Computed values

compound	space group	system	method	result
wurtzite BP	P63mc	+0.75% biaxial strain in the (11-20) plane	LDA	energy difference ΔE with respect to the unstrained lattice 1.780 meV atom⁻¹; average in-plane stress (σ_xx + σ_yy)/2 (tensile > 0) 3.434 GPa
Ca3SiO	No. 74	uniaxially strained by -3.6% along [010]	r²SCAN	energy difference ΔE with respect to the unstrained lattice 11.55 meV atom⁻¹; σ_uniaxial (tensile > 0) -5.052 GPa